DFT results

r2SCAN+U predicts that Cr₂O₆Re [P4₂/mnm, #136] (T/K = 600) has a lattice thermal conductivity of 16 W/(m K), an isotopically pure lattice thermal conductivity of 16 W/(m K), a lattice thermal conductivity in 100 nm grains of 9.1 W/(m K), a lattice thermal diffusivity of 4.4 mm²/s, an isochoric heat capacity of 3.66 MJ/(m³ K) and a heat capacity weighted anharmonic linewidth percent of frequency of 1.5.
r2SCAN meta-GGA gives TmBi2O4Br [P4/mmm] (at 600 K) a lattice thermal conductivity of 3.1 W/(m K), an isotopically pure lattice thermal conductivity of 3.1 W/(m K), a lattice thermal conductivity in 100 nm grains of 2.6 W/(m K), a lattice thermal diffusivity of 1.3 mm²/s, an isochoric heat capacity of 2.32 MJ/(m³ K) and a heat capacity weighted anharmonic linewidth percent of frequency of 6.7.
r2SCAN meta-GGA gives BaNaO₉P₃ [P2₁2₁2₁, #19] (T/K = 300) a lattice thermal conductivity (a) of 0.83 W/(m K), a lattice thermal conductivity (b) of 1.1 W/(m K) and a lattice thermal conductivity (c) of 0.99 W/(m K).
r2SCAN meta-GGA predicts that N₆ScY₅ [C2/m, #12] (T/K = 300) has a lattice thermal conductivity of 7.7 W/(m K), an isotopically pure lattice thermal conductivity of 7.7 W/(m K), a lattice thermal conductivity in 100 nm grains of 5.3 W/(m K), a lattice thermal diffusivity of 3.2 mm²/s, an isochoric heat capacity of 2.42 MJ/(m³ K) and a heat capacity weighted anharmonic linewidth percent of frequency of 3.0.
r2SCAN+rVV10 predicts that Ca2MgSb2 [Cmc21] (at 600 K) has a lattice thermal conductivity (a) of 1.2 W/(m K), a lattice thermal conductivity (b) of 0.75 W/(m K) and a lattice thermal conductivity (c) of 0.74 W/(m K).
r2SCAN meta-GGA gives 6H-Ba₃O₉Ru₂Zn (T/K = 300) a lattice thermal conductivity (a) of 3.0 W/(m K), a lattice thermal conductivity (b) of 3.0 W/(m K) and a lattice thermal conductivity (c) of 3.1 W/(m K).
r2SCAN+rVV10 gives Bi₄S₉Y₂ [P3̄c1, #165] (T/K = 300) a lattice thermal conductivity (a) of 1.5 W/(m K), a lattice thermal conductivity (b) of 1.5 W/(m K) and a lattice thermal conductivity (c) of 1.6 W/(m K).
r2SCAN meta-GGA predicts that BiMgO₆Ru [P3̄1c, #163] (T/K = 300) has a lattice thermal conductivity of 4.7 W/(m K), an isotopically pure lattice thermal conductivity of 4.7 W/(m K), a lattice thermal conductivity in 100 nm grains of 3.2 W/(m K), a lattice thermal diffusivity of 1.8 mm²/s, an isochoric heat capacity of 2.67 MJ/(m³ K) and a heat capacity weighted anharmonic linewidth percent of frequency of 2.4.